{"formula": "HgS", "sg": "P63mc", "case": "Sb substituting for Hg (site 2 of 3), 1 in 18", "xc": "GGA-PBE", "energy of substitution [eV]": 0.88}
{"formula": "cubic Si2Sr", "case": "lead on the silicon site, 1 in 16", "xc": "r²SCAN", "energy of substitution [eV]": 0.68}
{"formula": "In2GaP3", "sg": "P3m1", "case": "Pb substituting for In (site 2 of 2), 1 in 8", "xc": "GGA-PBE", "energy of substitution [eV]": 1.44}
{"formula": "InN2Y", "sg": "P4/mmm, No. 123", "case": "zirconium on the indium site, 1 in 8", "xc": "DFT-LDA", "remark": "doubtful: it includes the strain energy of another functional's geometry", "energy of substitution [eV]": -4.61}
{"formula": "ordered Mg0.5Hg0.5Se", "sg": "R3m, No. 160", "case": "phosphorus on the selenium site (next to 1 Hg and 3 Mg), 1 in 14", "xc": "GGA-PBEsol", "energy of substitution [eV]": 2.30}
{"formula": "GaSb", "sg": "I-4m2, No. 119", "case": "selenium on the antimony site, under +3% of biaxial strain in the (001) plane, 1 in 16", "xc": "PET-OMat-S (machine-learned potential)", "energy of substitution [eV]": -0.35}
{"formula": "HfS2Se2Sn", "sg": "Pm, No. 6", "case": "lanthanum on the hafnium site, 1 in 4", "xc": "DFT-LDA", "remark": "doubtful: it includes the strain energy of another functional's geometry", "energy of substitution [eV]": -0.07}
{"formula": "Ni3In2S2", "sg": "R-3m", "case": "Cd substituting for In (6-fold site), 1 in 8", "xc": "GGA-PBE", "energy of substitution [eV]": 0.12}
{"formula": "ordered W0.5Mo0.5Se2", "sg": "P-3m1, No. 164", "case": "antimony on the tungsten site, 1 in 6", "xc": "revTPSS", "remark": "doubtful: it includes the strain energy of another functional's geometry", "energy of substitution [eV]": 4.18}
{"formula": "Se4TaW", "sg": "P-3m1, No. 164", "case": "arsenic on the selenium site (site 4 of 4), 1 in 24", "xc": "PET-OMat-S (machine-learned potential)", "remark": "doubtful: it includes the strain energy of another functional's geometry", "energy of substitution [eV]": 1.63}
{"formula": "AgCsF3", "sg": "I4/mcm, No. 140", "case": "rubidium on the cesium site, 1 in 6", "xc": "PET-MAD-S 1.6 (machine-learned potential)", "remark": "doubtful", "energy of substitution [eV]": 0.06}
{"formula": "MoS4Ta", "sg": "P-6m2, No. 187", "case": "vanadium on the molybdenum site, under +1% of biaxial strain in the (0001) plane, 1 in 4", "xc": "PBE+D3(BJ)", "energy of substitution [eV]": 0.14}
{"formula": "Au5Sn", "sg": "R32, No. 155", "case": "aluminum on the tin site, 1 in 4", "xc": "DFT-LDA", "remark": "doubtful", "energy of substitution [eV]": -0.62}
{"formula": "CSi3", "sg": "P3m1, No. 156", "case": "boron on the silicon site (next to 1 C), 1 in 27", "xc": "r²SCAN", "energy of substitution [eV]": -1.19}
{"formula": "B2FeNi", "sg": "Pmn21, No. 31", "case": "sulfur on the boron site (next to 2 B, 3 Fe and 4 Ni), 1 in 16", "xc": "GGA-PBE", "energy of substitution [eV]": 2.78}
{"formula": "hexagonal La2O3", "sg": "P-3m1, No. 164", "case": "zirconium on the lanthanum site, 1 in 12", "xc": "PET-OMat-S (machine-learned potential)", "energy of substitution [eV]": 1.24}
{"formula": "ordered SnS1.5Se0.5", "sg": "P3m1, No. 156", "case": "arsenic on the sulfur site (site 3 of 3), 1 in 12", "xc": "PBE+D3", "remark": "doubtful: it includes the strain energy of another functional's geometry", "energy of substitution [eV]": 1.60}
{"formula": "cubic Ge2In2O7", "case": "magnesium on the indium site, 1 in 8", "xc": "PBE+D3(BJ)", "remark": "doubtful: it includes the strain energy of another functional's geometry", "energy of substitution [eV]": -0.90}
{"formula": "ordered AlP0.75As0.25", "sg": "P-4m2, No. 115", "case": "selenium on the phosphorus site (site 2 of 2), under +1.5% of biaxial strain in the (001) plane, 1 in 12", "xc": "BLYP", "remark": "doubtful: it includes the strain energy of another functional's geometry", "energy of substitution [eV]": 0.99}
{"formula": "As2In3P", "sg": "Pmm2, No. 25", "case": "sulfur on the phosphorus site, 1 in 4", "xc": "GGA-PBEsol", "remark": "doubtful", "energy of substitution [eV]": -0.21}
{"formula": "TaNbO5", "sg": "Pmc21", "case": "Mo substituting for Ta, 1 in 4", "xc": "GGA-PBEsol", "energy of substitution [eV]": 3.55}
{"formula": "SiZrO4", "sg": "I-4m2", "case": "Ti substituting for Zr, under -3.6% of biaxial strain in the (001) plane (on the ordered crystal's own axes), 1 in 5", "xc": "WC", "remark": "doubtful: it includes the strain energy of another functional's geometry", "energy of substitution [eV]": 0.44}
{"formula": "Ba3N", "sg": "P63/mcm", "case": "La substituting for Ba, 1 in 18", "xc": "AM05", "remark": "doubtful: it includes the strain energy of another functional's geometry", "energy of substitution [eV]": -0.38}
{"formula": "ordered PbS0.2Se0.8", "sg": "C2/m, No. 12", "case": "gallium on the lead site (site 1 of 3), 1 in 15", "xc": "AM05", "remark": "doubtful: it includes the strain energy of another functional's geometry", "energy of substitution [eV]": 0.97}